In the lab, Co (β (HCP), P63/mmc) shows a mean surface energy of 2.1 J/m². We ran DFT (PBEsol) on alpha-Co(0001) in P63/mmc (7.9 Å film) and found that its γ_surf is 2.51 J m⁻².

We ran MACE-MPA-0+D3(BJ) (machine-learned potential) on the (100) surface of Sr2ZrSnO6 in I4/m (11.6 Å film) and found that its γ_surf is 1.40 J m⁻².

We ran DFT (PBEsol) on the (010) surface of ScAlN2 in Cm (15.4 Å film) and found that its γ_surf is 1.74 J m⁻².

When the (10-10) surface of TaNb2C3 in P-3m1 (10.9 Å film) is calculated with DFT (PBE) (remark: doubtful: it includes the strain energy of another functional's geometry), the γ_surf is 3.20 J m⁻².

We ran DFT (PBEsol) on alpha-Li2O(111) (10.5 Å film) (remark: doubtful: it includes the strain energy of another functional's geometry) and found that its γ_surf is 0.60 J m⁻².

We ran r2SCAN meta-GGA on the (100) surface of MgHg2Te3 in I-4m2 (9.2 Å film) and found that its γ_surf is 0.22 J m⁻².

We ran MACE-MPA-0 (machine-learned potential) on the (100) surface of lithium hafnium oxide Li2HfO3 in C2/m (4.7 Å film) and found that its γ_surf is 0.56 J m⁻².

We ran MACE-MPA-0 (machine-learned potential) on the (11-20) surface of Ga5P2As2Sb in R3m (8.1 Å film) and found that its γ_surf is 0.51 J m⁻².